{"compound": "tetragonal V4CrIr5", "space_group": "P4/mmm", "method": "PET-OMat-S (machine-learned potential)", "formation energy [eV per atom]": -0.44}
{"compound": "tetragonal CuHg2GaTe4", "space_group": "I-42m", "method": "SevenNet-0 (machine-learned potential)", "formation energy [eV per atom]": -0.24}